DFT results

| formula | space group | case | method | Huang–Rhys factor (lower bound) for electron capture in the 0 charge state |
|---|---|---|---|---|
| ZrO$_{2}$ | P4$_{2}$/nmc, #137 | substitutional Cd impurity at the Zr site (CdZr) | r2SCAN with HSE06 band edges | 57.5 |